[QSGW] trigonal PbGe2O6 (space group P-31m): minimum vertical gap Eg,dir in qsGW = 3.43 eV